Within HSE06 on r2SCAN+rVV10 geometries, h-BN-like AlN with 25% Sc substitution on the cation sublattice, layers constrained to be planar (in-plane lattice fixed to that of wurtzite (0001) at +3% biaxial strain, one Al₃₆Sc₁₂N₄₈ special quasirandom structure) (remark: not checked against measurements) is found to have a ΔE relative to the wurtzite film of 101.3 meV per formula unit.